Relaxed structures from a DFT study of Be on Si's site in SiC (F-43m); 3C polytype

They can include metastable forms, forms that only their symmetry keeps from distorting, and reference structures, such as a clean host or a free molecule. Many lattices were held, and may come from another functional. Learned potentials proposed many of the starting structures, and made any amorphous part.

A supercell with the defect (1 Be, 108 C and 107 Si atoms, net moment 2 μB), relaxed in HSE06:
216
Lattice="0 13.0701 0 -13.0701 0 0 0 0 13.0701" pbc="T T T"
Si -8.715 0 -0.001
Si -4.351 0 0
Si -6.533 2.177 -0.001
Si -4.353 4.353 0
Si 0 4.357 -0.001
Si -10.892 6.535 0
Si -6.533 6.535 0
Si -2.178 6.535 0
Si -8.713 8.713 0.004
Si -4.354 8.716 0
Si 0 8.713 0
Si -10.899 10.89 0.021
Si -6.534 10.893 0
Si -2.161 10.905 0.006
Be -0.195 13.066 0.004
C -7.626 1.088 1.088
C -3.261 1.087 1.088
C -11.923 1.15 1.148
C -9.801 3.27 1.088
C -5.444 3.265 1.089
C -1.092 3.272 1.089
C -11.981 5.446 1.089
C -7.624 5.445 1.089
C -3.268 5.446 1.089
C -9.803 7.624 1.09
C -5.446 7.625 1.09
C -1.09 7.624 1.089
C -11.983 9.797 1.095
C -7.624 9.803 1.09
C -3.266 9.802 1.089
C -9.802 11.978 1.092
C -5.444 11.981 1.089
C -1.077 11.969 1.101
Si -6.534 -0.001 2.176
Si -8.715 2.176 2.175
Si -4.352 2.175 2.175
Si -0.02 2.181 2.181
Si -10.894 4.357 2.176
Si -6.534 4.354 2.177
Si -2.181 4.358 2.178
Si -8.713 6.535 2.178
Si -4.356 6.535 2.178
Si -0.001 6.535 2.178
Si -10.894 8.711 2.181
Si -6.534 8.714 2.179
Si -2.178 8.715 2.18
Si -8.712 10.889 2.181
Si -4.352 10.892 2.177
Si -0.01 10.897 2.173
Si -10.899 13.049 2.18
Si -2.161 13.064 2.165
C -9.803 1.089 3.268
C -5.445 1.089 3.265
C -1.092 1.089 3.271
C -11.98 3.271 3.271
C -7.625 3.266 3.265
C -3.268 3.267 3.267
C -9.803 5.445 3.267
C -5.446 5.445 3.267
C -1.091 5.446 3.267
C -11.981 7.622 3.269
C -7.624 7.624 3.267
C -3.269 7.624 3.268
C -9.802 9.801 3.269
C -5.445 9.803 3.267
C -1.088 9.796 3.273
C -11.983 11.974 3.273
C -7.624 11.98 3.267
C -3.266 11.98 3.268
Si -4.354 0 4.354
Si 0 -0.001 4.357
Si -10.894 2.176 4.356
Si -6.534 2.178 4.354
Si -2.181 2.178 4.357
Si -8.714 4.355 4.354
Si -4.357 4.356 4.355
Si -0.005 4.359 4.358
Si -10.892 6.535 4.356
Si -6.535 6.534 4.357
Si -2.18 6.535 4.357
Si -8.712 8.712 4.358
Si -4.356 8.714 4.356
Si -0.001 8.712 4.358
Si -10.893 10.888 4.358
Si -6.534 10.891 4.356
Si -2.178 10.89 4.354
Si -8.713 13.065 4.357
C -11.981 1.089 5.445
C -7.624 1.09 5.444
C -3.268 1.089 5.446
C -9.803 3.267 5.444
C -5.446 3.267 5.445
C -1.091 3.267 5.446
C -11.98 5.446 5.445
C -7.625 5.445 5.445
C -3.269 5.445 5.445
C -9.802 7.624 5.446
C -5.446 7.624 5.445
C -1.09 7.623 5.447
C -11.981 9.801 5.447
C -7.624 9.802 5.446
C -3.269 9.802 5.446
C -9.803 11.979 5.446
C -5.446 11.98 5.445
C -1.09 11.98 5.445
Si -10.892 0 6.534
Si -6.533 0 6.534
Si -2.178 0 6.535
Si -8.713 2.179 6.534
Si -4.356 2.178 6.535
Si -0.001 2.178 6.535
Si -10.892 4.357 6.534
Si -6.534 4.357 6.534
Si -2.18 4.356 6.535
Si -8.713 6.535 6.535
Si -4.358 6.535 6.535
Si -0.002 6.535 6.535
Si -10.892 8.714 6.535
Si -6.535 8.713 6.535
Si -2.18 8.713 6.534
Si -8.713 10.891 6.535
Si -4.356 10.891 6.535
Si -0.001 10.892 6.534
C -9.802 1.091 7.622
C -5.445 1.09 7.625
C -1.089 1.09 7.624
C -11.98 3.269 7.621
C -7.624 3.268 7.623
C -3.268 3.267 7.624
C -9.802 5.446 7.623
C -5.446 5.445 7.624
C -1.09 5.447 7.623
C -11.98 7.624 7.624
C -7.625 7.625 7.625
C -3.269 7.624 7.625
C -9.803 9.803 7.625
C -5.446 9.803 7.625
C -1.091 9.803 7.623
C -11.981 11.981 7.623
C -7.624 11.98 7.624
C -3.268 11.981 7.623
Si -8.711 0.005 8.711
Si -4.353 -0.001 8.716
Si 0 0.001 8.712
Si -10.892 2.182 8.71
Si -6.533 2.179 8.714
Si -2.176 2.179 8.716
Si -8.712 4.358 8.711
Si -4.355 4.356 8.714
Si -0.001 4.358 8.712
Si -10.892 6.536 8.713
Si -6.534 6.536 8.713
Si -2.18 6.534 8.713
Si -8.714 8.715 8.715
Si -4.357 8.714 8.714
Si -0.005 8.711 8.711
Si -10.894 10.894 8.712
Si -6.534 10.893 8.715
Si -2.181 10.892 8.712
C -11.981 1.096 9.796
C -7.623 1.09 9.802
C -3.264 1.088 9.804
C -9.802 3.27 9.8
C -5.444 3.267 9.803
C -1.086 3.272 9.797
C -11.98 5.448 9.8
C -7.624 5.446 9.802
C -3.268 5.446 9.803
C -9.803 7.626 9.802
C -5.446 7.625 9.803
C -1.091 7.624 9.803
C -11.98 9.799 9.798
C -7.625 9.804 9.804
C -3.268 9.803 9.803
C -9.801 11.981 9.799
C -5.444 11.981 9.804
C -1.092 11.981 9.798
Si -10.897 0.022 10.888
Si -6.533 0.001 10.893
Si -2.159 0.004 10.907
Si -8.711 2.182 10.888
Si -4.351 2.177 10.893
Si -0.007 2.172 10.898
Si -10.892 4.36 10.888
Si -6.533 4.356 10.891
Si -2.176 4.354 10.89
Si -8.713 6.536 10.891
Si -4.356 6.535 10.891
Si -0.001 6.535 10.892
Si -10.894 8.713 10.894
Si -6.534 8.716 10.892
Si -2.181 8.713 10.892
Si -8.715 10.895 10.894
Si -4.352 10.895 10.895
Si -0.02 10.889 10.888
C -11.923 11.921 11.919
C -9.801 1.093 11.977
C -5.444 1.089 11.981
C -1.072 1.097 11.972
C -11.981 3.274 11.974
C -7.623 3.267 11.979
C -3.264 3.266 11.981
C -9.802 5.447 11.979
C -5.445 5.445 11.98
C -1.089 5.446 11.98
C -11.981 7.624 11.981
C -7.624 7.626 11.98
C -3.268 7.624 11.981
C -9.803 9.802 11.98
C -5.445 9.804 11.981
C -1.092 9.799 11.981
C -7.626 11.982 11.982
C -3.261 11.982 11.982
Si -10.897 2.182 13.048
Si -2.159 2.163 13.065
Si -8.711 4.359 13.065

A supercell with the defect (1 Be, 108 C and 107 Si atoms), relaxed in HSE06:
216
Lattice="0 13.0701 0 -13.0701 0 0 0 0 13.0701" pbc="T T T"
Si -10.916 2.179 0.006
Si -2.181 2.177 0.003
Si -4.357 4.357 0
Si -0.005 4.361 0.004
Si -10.893 6.537 -0.001
Si -2.179 6.537 0.001
Si -4.356 8.714 -0.001
Si 0 8.716 0
Si -2.176 10.892 0.001
Si -8.713 13.044 0.001
Si -4.357 13.069 -0.001
C -11.987 1.088 1.094
C -7.623 1.091 1.09
C -3.27 1.088 1.091
C -9.803 3.271 1.093
C -5.447 3.267 1.089
C -1.091 3.268 1.091
C -11.983 5.448 1.09
C -7.626 5.445 1.088
C -3.268 5.446 1.089
C -9.803 7.625 1.088
C -5.446 7.624 1.089
C -1.09 7.624 1.09
C -11.981 9.802 1.089
C -7.626 9.802 1.088
C -3.268 9.802 1.089
C -9.806 11.976 1.09
C -5.446 11.979 1.088
C -1.093 11.983 1.093
Si -10.893 -0.001 2.177
Si -8.717 2.176 2.178
Si -4.358 2.177 2.177
Si -0.004 2.177 2.181
Si -10.897 4.36 2.181
Si -6.536 4.356 2.177
Si -2.18 4.357 2.18
Si -8.715 6.537 2.176
Si -4.357 6.535 2.178
Si -0.001 6.537 2.178
Si -10.893 8.715 2.175
Si -6.536 8.713 2.177
Si -2.178 8.713 2.178
Si -8.716 10.888 2.178
Si -4.356 10.89 2.178
Si -0.001 10.892 2.175
Si -6.534 13.064 2.179
Si -2.179 13.068 2.178
C -9.803 1.088 3.267
C -5.446 1.089 3.267
C -1.091 1.088 3.27
C -11.983 3.267 3.268
C -7.625 3.267 3.266
C -3.268 3.267 3.268
C -9.803 5.446 3.266
C -5.446 5.445 3.267
C -1.09 5.446 3.268
C -11.981 7.624 3.267
C -7.625 7.624 3.267
C -3.268 7.624 3.267
C -9.804 9.801 3.268
C -5.446 9.801 3.267
C -1.09 9.802 3.267
C -11.981 11.98 3.267
C -7.625 11.979 3.267
C -3.269 11.98 3.268
Si -10.892 2.178 4.356
Si -6.535 2.178 4.356
Si -2.178 2.177 4.357
Si -8.713 4.357 4.355
Si -4.357 4.356 4.356
Si -0.001 4.357 4.357
Si -10.892 6.537 4.356
Si -6.535 6.535 4.356
Si -2.179 6.535 4.357
Si -8.714 8.714 4.356
Si -4.357 8.713 4.356
Si 0 8.714 4.356
Si -10.892 10.891 4.356
Si -6.535 10.89 4.356
Si -2.179 10.89 4.355
Si -8.714 13.069 4.356
Si -4.356 13.067 4.356
Si 0 13.069 4.356
C -11.98 1.088 5.445
C -7.623 1.089 5.443
C -3.267 1.089 5.446
C -9.801 3.268 5.444
C -5.445 3.267 5.445
C -1.089 3.267 5.447
C -11.981 5.446 5.445
C -7.624 5.445 5.444
C -3.267 5.445 5.446
C -9.802 7.624 5.445
C -5.446 7.624 5.445
C -1.089 7.624 5.446
C -11.981 9.801 5.445
C -7.625 9.802 5.445
C -3.268 9.801 5.446
C -9.803 11.98 5.445
C -5.445 11.98 5.444
C -1.089 11.978 5.445
Si -10.891 -0.001 6.536
Si -13.067 2.176 6.535
Si -8.71 2.177 6.532
Si -4.356 2.177 6.535
Si -10.886 4.36 6.531
Si -6.534 4.358 6.533
Si -2.177 4.356 6.536
Si -8.712 6.537 6.534
Si -4.357 6.535 6.535
Si 0.001 6.536 6.536
Si -10.891 8.715 6.536
Si -6.535 8.713 6.535
Si -2.178 8.713 6.535
Si -13.068 10.889 6.534
Si -8.713 10.892 6.538
Si -4.357 10.89 6.535
Si -6.535 13.068 6.534
Si -2.179 13.063 6.534
C -9.797 1.089 7.619
C -5.443 1.089 7.622
C -1.09 1.09 7.624
C -11.981 3.271 7.62
C -7.623 3.268 7.622
C -3.266 3.266 7.624
C -9.801 5.448 7.623
C -5.445 5.445 7.624
C -1.089 5.445 7.625
C -11.981 7.625 7.625
C -7.624 7.624 7.623
C -3.267 7.624 7.624
C -9.803 9.802 7.623
C -5.446 9.802 7.624
C -1.089 9.802 7.625
C -11.978 11.976 7.622
C -7.621 11.984 7.621
C -3.267 11.979 7.625
Si -10.867 2.178 8.707
Si -6.533 2.177 8.71
Si -2.178 2.176 8.716
Si -13.068 4.356 8.715
Si -8.709 4.362 8.708
Si -4.355 4.356 8.713
Si -10.891 6.537 8.714
Si -6.534 6.537 8.711
Si -2.177 6.536 8.714
Si -13.067 8.717 8.717
Si -8.714 8.717 8.713
Si -4.358 8.713 8.713
Si -10.882 10.904 8.729
Si -6.538 10.892 8.712
Si -2.179 10.888 8.715
Si 0 13.043 8.713
Si -8.724 13.061 8.723
Si -4.357 13.069 8.713
C -12.046 1.163 9.736
C -7.62 1.089 9.796
C -3.267 1.088 9.803
C -9.798 3.273 9.798
C -5.444 3.267 9.8
C -1.092 3.27 9.802
C -11.98 5.445 9.803
C -7.623 5.448 9.801
C -3.267 5.446 9.802
C -9.803 7.625 9.802
C -5.446 7.624 9.802
C -1.089 7.625 9.803
C -11.98 9.806 9.804
C -7.625 9.803 9.802
C -3.269 9.801 9.803
C -9.798 11.993 9.796
C -5.446 11.98 9.802
C -1.091 11.976 9.805
Si -6.536 0 10.891
Si -2.178 -0.001 10.892
Si -8.707 2.18 10.867
Si -4.357 2.178 10.891
Si -0.005 2.177 10.916
Si -10.892 4.357 10.891
Si -6.532 4.36 10.886
Si -2.181 4.359 10.897
Si -8.714 6.537 10.89
Si -4.356 6.537 10.891
Si 0 6.537 10.893
Si -10.892 8.718 10.891
Si -6.537 8.716 10.89
Si -2.176 8.715 10.892
Si -13.055 10.904 10.902
Si -8.731 10.905 10.881
Si -4.357 10.891 10.891
Be -10.9 12.852 10.887
C -5.446 1.088 11.98
C -1.094 1.088 11.987
C -9.734 1.166 12.049
C -11.985 3.273 11.985
C -7.62 3.271 11.98
C -3.269 3.267 11.982
C -9.804 5.445 11.98
C -5.446 5.446 11.98
C -1.091 5.447 11.982
C -11.981 7.625 11.98
C -7.626 7.625 11.98
C -3.268 7.624 11.981
C -9.805 9.806 11.979
C -5.445 9.802 11.98
C -1.09 9.802 11.981
C -11.989 11.992 11.987
C -7.624 11.976 11.977
C -3.268 11.98 11.981
Si -6.535 2.176 13.067
Si -8.716 4.356 13.067
Si -6.537 6.536 13.069
Si -8.717 8.718 13.066
Si -10.902 10.905 13.054
Si -6.535 10.889 13.068
Si -13.06 13.06 13.06
